Within HSEsol, InScY2N4 [I-4m2, tetragonal] is found to have a calculated Eg of 1.74 eV.